First-principles data

Calculations on a neutral Sr vacancy in SrCaMnO4 [I4mm, tetragonal] (28-atom cell) with TM yield a calculated widest gap near the Fermi level of 0.709 eV and a calculated gap between filled and empty levels of 0.000 eV. Calculations on Se substituting for Cl in Rb2LiLuCl6 [Fm-3m] (8.33% Se) with GGA-PBEsol (remark: doubtful) yield a calculated widest gap near the Fermi level of 3.483 eV and a calculated gap between filled and empty levels of 0.000 eV. With GGA-PBEsol, we obtain for a Hf-for-In substitution in AgInSiSe4 [I-4, tetragonal] (1 in 5) a calculated widest gap near the Fermi level of 1.327 eV and a calculated gap between filled and empty levels of 0.000 eV. Measurements on Cu2ZnGeS4 (I-42m) find a band gap of 2.25 eV (stannite, 300 K, direct). Calculations on stannite Cu2ZnGeS4 [I-42m] with HSE yield a calculated widest gap near the Fermi level of 1.696 eV and a calculated gap between filled and empty levels of 1.696 eV.